Simulation summary

Crystal & Symmetry & Case & Method & Remark & Result \\
\hline
rhombohedral TiInNi$_2$O$_6$ & R3, rhombohedral & - & SCAN & - & magnetic moment 0.30 μB per atom \\
Mg2InAsN4 & Pmn21 & - & DFT (r2SCAN) & - & theoretical density 4.783 g/cm^3; average nearest-neighbor distance ⟨d$_{NN}$⟩ 1.910 angstrom; unit cell dimension a 6.609 angstrom; cell parameter along the b axis 5.788 angstrom; unit cell dimension c 5.343 angstrom; mean bond length at the As site for 4-fold coordination 1.810 angstrom \\
triclinic Hf$_4$Mn$_2$Fe$_3$Co$_3$ & P$\bar{1}$, triclinic & - & DFT (r2SCAN) & doubtful & cell volume per atom 14.5 Å3/atom \\
monoclinic YAu$_3$Ga$_2$ & C2/m, monoclinic & - & DFT (r2SCAN) & - & closest atom–atom distance 2.545 angstrom \\
tetragonal K$_2$NaTiOF$_5$ (100) & I4mm, tetragonal & t$_{film}$ = 8.8 Å & hybrid DFT (HSE06) & - & γ$_{surf}$ 0.40 J m-2 \\
tetragonal ZrMo$_4$ (100) & I4/m, tetragonal & t$_{film}$ = 7.2 Å & SG4 & - & work function 4.27 eV \\
tetragonal MnNiN$_2$ (110) & I$\bar{4}$2d, tetragonal & t$_{film}$ = 4.5 Å & DFT (PBEsol) & - & γ$_{surf}$ 1.53 J m-2 \\
orthorhombic MgAlGaO$_4$ & Imma, orthorhombic & - & RPA@r2SCAN & - & formation energy from the elements -2.89 eV atom⁻¹ \\
hexagonal SrPtZn (11$\bar{2}$0) & P$\bar{6}$m2, hexagonal & t$_{film}$ = 10.8 Å & hybrid DFT (HSE06) & - & D(E) averaged from about 0.2 eV below to about 0.2 eV above E$_F$ 0.329 states/eV per atom \\
orthorhombic BaSrIn$_2$P$_2$ & Imma, orthorhombic & - & PET-MAD-S 1.6 (machine-learned potential) & - & bulk elastic modulus 35 GPa \\
monoclinic Y$_5$Ge$_2$O$_{12}$ & C2/m, monoclinic & - & DFT (r2SCAN) & - & D(E) averaged from about 0.4 eV below to about 0.4 eV above E$_F$ 0.639 states/eV per atom \\
SrIr & Pnma & - & optB88-vdW & doubtful: it includes the strain energy of another functional's geometry & formation energy from the elements -0.33 eV atom⁻¹ \\
V3Co7 & C2/m & - & MACE-MPA-0 (machine-learned potential) & - & cell volume per atom 11.1 Å3/atom \\
tetragonal Lu$_2$MoO$_6$ (101) & I$\bar{4}$2m, tetragonal & t$_{film}$ = 15.4 Å & r2SCAN+rVV10 & - & ionization potential (IP) 6.59 eV \\
monoclinic C$_2$SiGe$_5$ & Pm, monoclinic & - & GFN1-xTB (tight binding) & - & D(E) averaged from about 0.4 eV below to about 0.4 eV above E$_F$ 0.065 states/eV per atom; energy relative to the composition-weighted average of CSi$_3$ and CGe$_3$ in their Pmmn forms -10.39 meV/atom \\
Cu2ZnAlTe4 & I-42m & neutral Al vacancy, 32-atom cell, from the pure elements & MACE-MPA-0 (machine-learned potential) & - & formation energy E$_f$ 2.79 eV \\